1. Ti<sub>2</sub>ZrHfO<sub>8</sub> in P2: DFT (LDA) (remark: doubtful: it includes the strain energy of another functional's geometry) ΔE<sub>f</sub> -3.58 eV/atom
2. In<sub>2</sub>PAs in P2<sub>1</sub>3: PET-OMAD-S (machine-learned potential) ΔE<sub>f</sub> -0.09 eV/atom
3. SnSe in F-43m: DFT-PBE ΔE<sub>f</sub> -0.20 eV/atom [measured: SnSe (Pnma): formation enthalpy -88.7 kJ/mol (298.15 K)]
4. HfPt7Si8 in Pm: DFT-PBEsol ΔE<sub>f</sub> -0.69 eV/atom
5. SnVTe<sub>4</sub> in P2/m: DFT-PBE (remark: not the ground state; doubtful: it includes the strain energy of another functional's geometry) ΔE<sub>f</sub> -0.18 eV/atom
6. corundum V<sub>2</sub>O<sub>3</sub> in R-3c: DFT (LDA) ΔE<sub>f</sub> -2.64 eV/atom [measured: formation enthalpy -296 kcal/mol (298 K)]
7. GaIn<sub>3</sub>Se<sub>2</sub>S<sub>2</sub> in P3m1: rev-vdW-DF2 ΔE<sub>f</sub> -0.55 eV/atom
8. HgMgSe<sub>2</sub> in R3m: DFT (LDA) ΔE<sub>f</sub> -0.70 eV/atom
9. TlCe<sub>3</sub> in Pm-3m: SevenNet-l3i5 (machine-learned potential) ΔE<sub>f</sub> -0.13 eV/atom
10. HfZr4S10 in I4/m: DFT-PBEsol ΔE<sub>f</sub> -1.33 eV/atom
11. Mo<sub>3</sub>Ti<sub>3</sub>C<sub>4</sub>Si<sub>2</sub> in P-3m1: revPBE (remark: doubtful: it includes the strain energy of another functional's geometry) ΔE<sub>f</sub> -0.54 eV/atom
12. AlAgCo in P3m1: SevenNet-0 (machine-learned potential) ΔE<sub>f</sub> -0.01 eV/atom
13. SiTiN in Pmn2<sub>1</sub>: DFT (LDA) (remark: doubtful: it includes the strain energy of another functional's geometry) ΔE<sub>f</sub> -0.90 eV/atom
14. PbHgSSe in Pmm2: DFT-PBEsol ΔE<sub>f</sub> -0.26 eV/atom
15. PbGe2SiTe5 in Cm: DFT-PBE ΔE<sub>f</sub> -0.01 eV/atom
16. Ni<sub>2</sub>NF in P-4m2: DFT (LDA) ΔE<sub>f</sub> -0.63 eV/atom